Simulation summary

Within DFT-r2SCAN, substitutional carbon on the boron site in Ir2SrB2 in Fddd (1/12 substitution) is found to have a ΔE_sub of 1.64 eV.

Within WC, substitutional nitrogen on the silicon site in SrSi2-type barium silicide (1/32 substitution) (remark: doubtful: it includes the strain energy of another functional's geometry) is found to have a ΔE_sub of 0.95 eV.

Cl substituting for Se (site 2 of 4) in TaWSe2Te2 in P3m1 (1 in 12) was studied in r2SCAN+rVV10, where its ΔE_sub equals -0.82 eV.

Within rVV10, B substituting for Sn in α-SnO in P4/nmm (1 in 16) is found to have a ΔE_sub of -0.09 eV.